First-principles data

1. ZrNiAl-type YbPdSn: r²SCAN plasma energy 2.99 eV, root-mean-square Fermi velocity 2.56 ×10⁵ m/s, ρ_0λ product 16.2 ×10⁻¹⁶ Ω m², lowest Drude plasma frequency 2.69 eV, maximum plasma frequency 3.52 eV, product of resistivity and electron mean free path along the most favourable axis 13.8 ×10⁻¹⁶ Ω m²